Calculated properties

HfSiO4(101) with a HfPdSn(110) overlayer
functional: r2SCAN+rVV10 with HSE06 band edges
valence offset (film less substrate): 4.73 eV
conduction offset (film less substrate): -1.98 eV

SrBi2Ta2O9(100) with a BaO(100) overlayer
functional: r2SCAN+rVV10
shortest distance across: 2.18 Å
interface dipole: -3.49 eV

F-43m CdS(110) on I-42d AgInSe2(110)
functional: hybrid DFT (HSE06)
remark: not checked against measurements
valence offset (film less substrate): -0.97 eV
conduction offset (film less substrate): 0.24 eV

Fm-3m LaBi(100) on P-4m2 AlInP2(112) [zincblende (110)]
functional: r2SCAN+rVV10 with HSE06 band edges
remark: this method failed a lab check: a barrier's change between two metals on one substrate
electron barrier: 0.93 eV
hole barrier: 1.26 eV

interface between crystalline Nb3HfN4 and a-HfO2
functional: DFT (r2SCAN)
remark: a learned potential made the glass
work function of the parted electrode: 2.885 eV
unrelaxed work of separation: 2.432 J/m²

film of Pb(111) on C54-structured TiSi2(010)
functional: r2SCAN+rVV10
work of separation: 1.23 J/m²
work of adhesion (at most twice the metal's surface energy): 0.93 J/m²
contact angle: 0 degrees
spacing: 1.95 Å

tetragonal ZrO2(001) with an YAg(100) overlayer
functional: r2SCAN+rVV10
shortest distance across: 2.31 Å
interface dipole: -0.64 eV

crystalline AuTc on amorphous ZrO2 with 7 O/nm² between them
functional: r2SCAN with HSE06 band edges
remark: a learned potential made the glass; doubtful
hole barrier: 2.574 eV